Simulation summary

Formula, System, Method, Remark, Fraction of sites for which q = +1 is the stable charge state [%]
one H substituting for O in amorphous In-Ga-Zn oxide (In:Ga:Zn = 10:1:1), "18 sampled sites that can trap electrons, Fermi level at the conduction band minimum", DD-PBE0, a learned potential made the glass; not checked against measurements, 100